RuPdZnGa (110) in F-43m, cubic, film thickness 6.4 Å; HSE06 hybrid DFT; computed electronic band gap: 0.00 eV
CdZn2Se2Te in P3m1, (11-20) surface, 6.3 Å film; HISS+SOC; computed electronic band gap: 2.81 eV